Simulation summary

SnIn2CdAs4 (#121) | r²SCAN+rVV10 | visible light transmission (VLT) at 10 nm film thickness: 33 % | plasmonic quality factor −ε1/ε2 at 1550 nm: 0.00 | R at 1550 nm: 33 % | reflectance difference between polarizations at 1550 nm: 0 points